{"formula": "Ga2GeSe4(001) surface", "sg": "P2_1, No. 4", "xc": "r2SCAN+rVV10", "surface formation energy [J m⁻²]": 0.15}
{"formula": "Ga3CuNd2(112) surface", "sg": "Imm2, No. 44", "xc": "r2SCAN", "surface formation energy [J m⁻²]": 1.06}
{"formula": "BiPbAgO2Te(001) surface", "sg": "P4/nmm, No. 129", "xc": "r2SCAN+rVV10", "surface formation energy [J m⁻²]": 0.22}
{"formula": "TcMo3V4(201) surface", "sg": "Pmmm, No. 47", "xc": "r2SCAN", "surface formation energy [J m⁻²]": 2.91}
{"formula": "GaNb3Si5(20-21) surface", "sg": "P3_121, No. 152", "xc": "r2SCAN", "surface formation energy [J m⁻²]": 2.08}
{"formula": "Rb5C6(010) surface", "sg": "C222_1, No. 20", "xc": "r2SCAN+rVV10", "surface formation energy [J m⁻²]": 0.13}
{"formula": "TmHfN2", "sg": "Fd-3m", "case": "(100) surface", "xc": "r2SCAN", "surface formation energy [J m⁻²]": 1.54}
{"formula": "Ti9O2N8", "sg": "P-1", "case": "(001) surface", "xc": "r2SCAN", "surface formation energy [J m⁻²]": 1.70}